DFT results

## UTh2O6 in Immm
r²SCAN results
volume: 14 Å³ per atom

## CrNaO4 in Cmcm
r²SCAN results
formation energy: -1.6 eV per atom

## BaTa2O6 (barium metatantalate) in P-31m
PBE results
volume: 16 Å³ per atom

## Rb2AgRuCl6 in C2/m
r2SCAN+rVV10 results
density: 3.73 g/cm³
energy above competing phases: 25 meV/atom
cohesive energy: 3.35 eV/atom

## CoMn2Ge2 in Amm2
r²SCAN results
density: 7.24 g/cm³
cohesive energy: 3.94 eV/atom
states at Fermi level: 0.458 per eV per atom

## MoNbSr2O6 in I4/m
r²SCAN results
volume: 13 Å³ per atom

## wolframite-type zinc molybdenum oxide
r2SCAN+D4 results
density: 5.78 g/cm³
energy above competing phases: -42 meV/atom
expt.: ZnMoO4 (P-1): density 4.34 g/cm³

## NiCoMo in Pnma
PBEsol results
magnetic moment: 0.0 μB per atom